Computed values

monoclinic HfSe3(001) covered by cubic CuI(110)
functional: r2SCAN+rVV10
W_sep: 0.134 J/m^2
shortest distance across the interface: 2.46 angstrom
interface dipole: 0.370 eV

cubic SrO(100) covered by hexagonal Ru(10-10), lattice match 2
functional: r2SCAN+rVV10
shortest distance across the interface: 2.05 angstrom
interface dipole: 2.87 eV

Fm-3m SrO(100) on R-3c LaAlO3(01-12)
functional: r2SCAN+rVV10
shortest distance across the interface: 2.36 angstrom

hexagonal Ti(10-11)/cubic AlAs(110)
functional: r2SCAN+rVV10 with HSE06 band edges
remark: this method failed a lab check: a barrier's change between two metals on one substrate
Schottky barrier to the conduction band: 0.669 eV
Schottky barrier to the valence band: 1.31 eV